Calculated properties

With hybrid DFT (HSE06), we obtain for As4 Hg1 Mg1 Si2 (Fmm2) a theoretical band gap of 0.6 eV.

With rev-vdW-DF2, we obtain for S1 Sb2 Se1 Te1 (C2/m) (-3% biaxial strain in the (100) plane, other dimensions held) a theoretical band gap of 0.0 eV.

With DFT (r2SCAN), we obtain for S3 Sb2 (R-3c) (at 1 GPa) a theoretical band gap of 1.0 eV. When S3 Sb2 (antimonite, Pnma) at ambient pressure is measured, the band gap is 1.7 eV.

Calculations on Mg1 N2 V1 (P63/mmc) with PBEsol+DMFT yield a theoretical band gap of 0.0 eV.